At the r2SCAN+rVV10 level, a pseudomorphic Hf overlayer on single-layer MoS2 (coverage of 1 monolayer) shows a work function of 4.38 eV, a shortest distance from the first layer to substrate S of 2.49 Å, a Bader charge per atom of the first layer of 0.77 e, a magnitude of the top layer's Hirshfeld spin moment per atom of 0.67 μB and a top layer's d-band centre relative to the Fermi level of 1.48 eV.

According to r2SCAN+rVV10, pseudomorphic V on monolayer h-BN (film thickness of 2 monolayers) has a work function of 5.54 eV, a shortest distance from the first layer to substrate N of 2.13 Å, a Bader charge per atom of the first layer of 0.33 e, a magnitude of the top layer's Hirshfeld spin moment per atom of 0.00 μB and a top layer's d-band centre relative to the Fermi level of 0.72 eV.

According to r2SCAN+rVV10, Cl-covered Al(111) at a coverage of 14.5 Cl atoms/nm², starting from the clean surface (in-plane supercell area: 0.83 nm2) (remark: a rebuilt layer, which a real surface needn't reach; this method missed its lab check on level shifts) has a work function of 5.74 eV and a change in work function from the unmodified surface of 1.55 eV.

According to r2SCAN meta-GGA, a free-standing (110) nanofilm (thickness 1.06 nm) of AlIr [Pm-3m] (5 layers of atoms, upper face decorated with ordered nitrogen adatoms at an areal density of 7.9 nm⁻²) (remark: this method missed its lab check on elements' work functions; the adsorbed layer is unstable against desorbing as molecules) has a work function (mean of the top and bottom faces) of 5.53 eV.